DFT results

| compound | symmetry | theory | remark | result |
|---|---|---|---|---|
| Li4Ag2Ga | Pmma | r²SCAN+rVV10 | - | density 4.29 g/cm³; cohesive energy per atom 2.40 eV/atom; density of states at the Fermi energy 0.284 per eV per atom |
| Cs6Tl2Pb7 | P1 | DFT-HSE06 | - | calculated min. direct gap 0.81 eV |
| LuAcO3 | Imma | DFT (LDA) | - | net magnetization 0.00 μB per atom |
| CoNiP | F-43m | DFT-r2SCAN | - | largest atom-resolved magnetic moment 0.75 Bohr magnetons; μ0M 0.00 T; magnitude of the spin polarization at the Fermi level 0.0 %; ferromagnetic stabilization energy relative to the lowest competing magnetic order -19 meV per magnetic atom |
| Hf2ZrO6 | P-3m1 | DFT-r2SCAN | - | density 9.25 g/cm³; formation energy ΔEcp relative to the most competing phases 73 meV atom⁻¹; cohesive energy per atom 7.65 eV/atom |
| Be7Se4S3 | P6_3 | DD-RSH-CAM with spin-orbit coupling | - | calculated difference between the lowest direct and fundamental band gaps (E_dir − Eg) in DD-RSH-CAM 0.48 eV |
| Cs2TlBiBr6 | C2/m | r²SCAN+rVV10 | - | net magnetization 0.00 μB per atom |
| PbCdSe2 | P3m1 | DFT-HSE06 | - | calculated min. direct gap 1.69 eV |
| ScSiSe3 | P-31m | r²SCAN+rVV10 | - | average volume per atom 24.4 Å³ per atom |
| half-Heusler TiIrSb | - | DFT-r2SCAN | - | net magnetization 0.00 μB per atom |
| YNi2Al3 | Cmcm | DFT-r2SCAN | - | heat of formation -0.64 eV/atom |
| MnGaP2 | I-42d | DFT-r2SCAN | - | average volume per atom 20.5 Å³ per atom |
| TiSiO4 | Cmcm | DFT-r2SCAN | - | density 3.55 g/cm³; formation energy ΔEcp relative to the most competing phases 140 meV atom⁻¹; cohesive energy per atom 6.49 eV/atom |
| Sr2Cu2O5 | Pmma | DFT-r2SCAN | - | average volume per atom 12.6 Å³ per atom |
| K3LiCr2O8 | P-3m1 | DFT-r2SCAN | - | average volume per atom 14.7 Å³ per atom |
| Na4MnPtS4 | Ibam | DFT-r2SCAN | - | largest atom-resolved magnetic moment 4.05 Bohr magnetons; μ0M 0.00 T; ferromagnetic stabilization energy relative to the lowest competing magnetic order -1.8 meV per magnetic atom |
| GdMgAlTe4 | I222 | DFT-r2SCAN | - | largest atom-resolved magnetic moment 7.04 Bohr magnetons; μ0M 0.00 T; ferromagnetic stabilization energy relative to the lowest competing magnetic order -2 meV per magnetic atom |
| Ba2LaNbO6 | C2/m | r²SCANh | - | calculated Eg 4.44 eV |
| Cu3SeS5 | P2/m | r²SCAN+rVV10 | - | net magnetization 0.00 μB per atom |
| K2SeBr6 | Fm-3m | DFT-HSE06 | - | calculated Eg 2.27 eV |
| K2PdCl4 | C2/m | r²SCAN+rVV10 | - | net magnetization 0.00 μB per atom |
| RbAgS | Cmcm | DFT-PBE | - | heat of formation -0.71 eV/atom |
| EuGaO2Cl | C2/m | DFT-r2SCAN | the magnetic order is undecided | largest atom-resolved magnetic moment 6.69 Bohr magnetons; μ0M 0.94 T; ferromagnetic stabilization energy relative to the lowest competing magnetic order 1 meV per magnetic atom |
| CsSb2O3Br | R3m | r²SCAN+rVV10 | - | heat of formation -1.59 eV/atom |